Calculated properties

1. C$_2$H$_4$ on an aminated monoclinic HfO$_2$(001) slab with 3.8 bridging NH$_2$ and 3.8 bridging OH per nm², coverage 0.95 per nm², intact: r2SCAN+rVV10 (remark: the surface is metastable, as it has a lower form) deformation energy of the surface 0.01 eV, deformation energy of the adsorbate 0.00 eV, interaction energy of the deformed adsorbate and surface -0.38 eV, nonlocal dispersion term of the adsorption energy -0.20 eV, zero-point energy change on adsorption 0.04 eV, highest harmonic wavenumber of the adsorbate 3219 cm-1
2. hexafluoroacetylacetone (enol) adsorbed on bare wurtzite ZnO(10-10), coverage 0.75 per nm², intact: r2SCAN+rVV10 (remark: at best metastable, as a reacted form is lower in r2SCAN+rVV10) deformation energy of the surface 1.32 eV, deformation energy of the adsorbate 2.51 eV, interaction energy of the deformed adsorbate and surface -5.84 eV, nonlocal dispersion term of the adsorption energy -0.60 eV